Calculated properties

Al<sub>2</sub>Ga<sub>3</sub>Sb<sub>5</sub> [Cm], point defect Hg<sub>Ga</sub> (site 2 of 3), 1 in 9 by GGA-PBE -> theoretical gap between filled and empty levels 0.000 eV
Cd4SSe2Te [Pm], As substituting for Se (site 2 of 2), under +2.25% of biaxial strain in the (010) plane ({11-20} on the underlying hexagonal axes), 25% As by WC -> theoretical gap between filled and empty levels 0.000 eV
As<sub>15</sub>Te [C2/m], close pair by PBEsol+D3(BJ) -> theoretical gap between filled and empty levels 0.000 eV
InAlAsBi [R3m], point defect Si<sub>As</sub>, 1 in 7 by GGA-PBE -> theoretical gap between filled and empty levels 0.000 eV
Ge<sub>3</sub>N<sub>4</sub> [I-43d], point defect v<sub>N</sub><sup>×</sup>, 28-atom cell by HSE -> theoretical gap between filled and empty levels 0.000 eV, largest spin moment on one atom 0.048 μB
Mo<sub>4</sub>Se<sub>5</sub>S<sub>3</sub> [Cm], point defect P<sub>Se</sub> (site 2 of 5), 20% P by r²SCAN+rVV10 -> theoretical gap between filled and empty levels 0.000 eV
nevskite (BiSe), point defect Sb<sub>Bi</sub> (site 2 of 3), 16.7% Sb by r²SCAN -> theoretical gap between filled and empty levels 0.000 eV
BiSbSTe2 [P1], neutral Bi vacancy (next to 3 S and 3 Te), 30-atom cell by LDA -> theoretical gap between filled and empty levels 0.000 eV
HfTe<sub>5</sub>, point defect S<sub>Te</sub> (next to 2 Hf and 1 Te) in a sheet, 3.33% S by HSE (remark: doubtful: the k-points may have missed a band edge, or a crossing of bands) -> theoretical gap between filled and empty levels 0.158 eV
GaIn<sub>3</sub>Se<sub>3</sub>S [P3m1], point defect Si<sub>Ga</sub>, 1 in 4 by HSE -> theoretical gap between filled and empty levels 0.000 eV
SnSSe [P3m1], point defect Sb<sub>Se</sub>, under -1.2% of biaxial strain in the (0001) plane, 1 in 9 by HSEsol -> theoretical gap between filled and empty levels 0.107 eV, largest spin moment on one atom 0.215 μB
Ge<sub>2</sub>Si [C2/m], under +0.5% of biaxial strain in the (001) plane ({311} on the underlying cubic axes) by GFN1-xTB (tight binding) -> theoretical gap between filled and empty levels 0.062 eV
15R-ZnS [R3m], point defect Ga<sub>Zn</sub> (site 4 of 5), 1 in 20 by PBE0 -> theoretical gap between filled and empty levels 0.000 eV
Zn<sub>2</sub>Hg<sub>2</sub>Cd<sub>3</sub>Te<sub>7</sub> [R3m] by revTPSS -> theoretical gap between filled and empty levels 0.179 eV
Al<sub>4</sub>N<sub>3</sub>P [P-43m] by r²SCAN+D4 -> theoretical gap between filled and empty levels 0.094 eV
Ga<sub>4</sub>InSb<sub>5</sub> [Cm], point defect Hg<sub>Ga</sub> (site 3 of 4), 1 in 12 by SCAN -> theoretical gap between filled and empty levels 0.000 eV
InAlBi2 [P-4m2] by GGA-PBEsol -> theoretical gap between filled and empty levels 0.000 eV
AgBaAs [P6<sub>3</sub>/mmc], point defect Mg<sub>Ag</sub>, 1 in 8 by GGA-PBE -> theoretical gap between filled and empty levels 0.000 eV
NiSi<sub>3</sub>P<sub>4</sub> [I-42m], point defect P<sub>i</sub><sup>×</sup>, 32-atom cell by r²SCAN -> theoretical gap between filled and empty levels 0.000 eV
In3GaSe2S2 [R3m], neutral In vacancy (next to 1 Ga and 3 S), 32-atom cell by PBE+D3(BJ) -> theoretical gap between filled and empty levels 0.000 eV
wurtzite ZnO [P63mc], N substituting for O, 25% N by GGA-PBEsol -> theoretical gap between filled and empty levels 0.000 eV, theoretical widest gap near the Fermi level 0.240 eV; vs experimental value: undoped ZnO (P63mc): band gap 3.2 eV (bulk)
cubic Li3Bi [Fm-3m], In substituting for Li (next to 4 Bi and 4 Li), 2.08% In by HSEsol (remark: doubtful: the step to a band edge, which was taken from another method's bands, may not hold here) -> theoretical gap between filled and empty levels 0.037 eV
Ge<sub>7</sub>Si<sub>5</sub> [C2], point defect Ga<sub>Si</sub> (next to 2 Ge and 2 Si), 10% Ga by GGA-PBEsol -> theoretical gap between filled and empty levels 0.000 eV
Si<sub>4</sub>Ge<sub>3</sub>Sn [R3m], point defect Mg<sub>Sn</sub>, 1 in 4 by optB88-vdW -> theoretical gap between filled and empty levels 0.000 eV
Cd5ZnO6 [P-3m1] by r²SCAN -> theoretical gap between filled and empty levels 0.155 eV
Sn2Si3Ge5 [Cm], neutral Ge vacancy (site 4 of 5), 30-atom cell by HSE (remark: doubtful: the step to a band edge, which was taken from another method's bands, may not hold here) -> theoretical gap between filled and empty levels 0.000 eV
GaIn<sub>2</sub>PAs<sub>2</sub> [P1], point defect In<sub>Ga</sub><sup>×</sup> (next to 3 As and 1 P), 24-atom cell by GGA-PBE -> theoretical gap between filled and empty levels 0.000 eV
MoSSe [P3m1], point defect In<sub>Mo</sub> (site 1 of 4), 1 in 12 by PBE+D3(BJ) -> theoretical gap between filled and empty levels 0.000 eV
In2GaAlN4 [#156], neutral aluminum-site vacancy, 32-site supercell by PBE0 -> theoretical gap between filled and empty levels 1.839 eV, net spin moment of the cell 3 μB, largest spin moment on one atom 0.656 μB
ThOSe [P4/nmm], point defect As<sub>Se</sub>, 1 in 8 by PBE0 -> theoretical gap between filled and empty levels 1.127 eV, net spin moment of the cell 1 μB, largest spin moment on one atom 0.311 μB
Al<sub>2</sub>GaInN<sub>4</sub> [Pm], point defect Mg<sub>Ga</sub>, 1 in 4 by PBE0 -> theoretical gap between filled and empty levels 0.000 eV
rhombohedral K2Sn2O3 [R-3m], Bi substituting for Sn, 1 in 8 by GGA-PBE -> theoretical gap between filled and empty levels 0.000 eV